Simulation summary

formula  space group  case  functional  remark  result
YScRhNi  F-43m  -  PBEsol+DMFT  -  maximum dynamically screened moment of a d shell in the paramagnetic state 0.083 Bohr magnetons; largest instantaneous d-electron local moment 1.181 Bohr magnetons; QP mass enhancement 1.150
tetragonal Fe2NiW  P4/mmm  at 7.5 gigapascals  PBEsol+DMFT  -  maximum dynamically screened moment of a d shell in the paramagnetic state 0.547 Bohr magnetons; largest instantaneous d-electron local moment 1.840 Bohr magnetons; QP mass enhancement 1.742
Nb2FePtSn2  I-42d  -3% biaxial strain in the (100) plane  PBEsol+DMFT  -  maximum dynamically screened moment of a d shell in the paramagnetic state 0.057 Bohr magnetons; largest instantaneous d-electron local moment 1.733 Bohr magnetons
Ta2CrIr  P4/mmm  -  PBEsol+DMFT  -  maximum dynamically screened moment of a d shell in the paramagnetic state 0.043 Bohr magnetons; largest instantaneous d-electron local moment 1.735 Bohr magnetons; QP mass enhancement 1.030
trigonal MoS3TeZr  P3m1  -  PBEsol+DMFT  -  maximum dynamically screened moment of a d shell in the paramagnetic state 0.470 Bohr magnetons; largest instantaneous d-electron local moment 1.922 Bohr magnetons; QP mass enhancement 1.196
FePt2In  P4/mmm  -  PBEsol+DMFT  not the ground state  maximum dynamically screened moment of a d shell in the paramagnetic state 2.800 Bohr magnetons; largest instantaneous d-electron local moment 2.947 Bohr magnetons
tetragonal Co2Sb2TiV  P-4m2  -  PBEsol+DMFT  -  maximum dynamically screened moment of a d shell in the paramagnetic state 1.135 Bohr magnetons; largest instantaneous d-electron local moment 2.176 Bohr magnetons; QP mass enhancement 1.797
tetragonal CuFePd2  P4/mmm  -  PBEsol+DMFT  -  maximum dynamically screened moment of a d shell in the paramagnetic state 2.880 Bohr magnetons; largest instantaneous d-electron local moment 3.005 Bohr magnetons
trigonal S4Se2TiV2  P-3m1  at the lattice parameters of TiSn2S4Se2  PBEsol+DMFT  -  maximum dynamically screened moment of a d shell in the paramagnetic state 1.276 Bohr magnetons; largest instantaneous d-electron local moment 2.065 Bohr magnetons; QP mass enhancement 2.292
orthorhombic CrP  Cmcm  -  PBEsol+DMFT  -  maximum dynamically screened moment of a d shell in the paramagnetic state 0.341 Bohr magnetons; largest instantaneous d-electron local moment 1.920 Bohr magnetons; QP mass enhancement 1.346
rhombohedral AuCdNiSr  R3m  -  PBEsol+DMFT  -  maximum dynamically screened moment of a d shell in the paramagnetic state 0.114 Bohr magnetons; largest instantaneous d-electron local moment 0.898 Bohr magnetons; QP mass enhancement 1.275
rhombohedral Li3S3SeV  R3m  -  PBEsol+DMFT  -  maximum dynamically screened moment of a d shell in the paramagnetic state 0.000 Bohr magnetons; largest instantaneous d-electron local moment 1.695 Bohr magnetons